bare amorphous HfO2, tricarbonyl(trimethylenemethane)ruthenium adsorbed on a full inhibitor layer of butanethiol (bound by BuSH → C4H9S* + H*; 0.8 per nm²), 1.19 nm² cell, gas at 10 Pa by transition-state theory on HSE06-D3(BJ)//r2SCAN+rVV10 (remark: not checked against measurements; one patch of a glass that a learned potential made; with estimated vibrations) -> log10 of the equilibrium fractional coverage by the intact molecule, ignoring reactions (250 °C) -1.5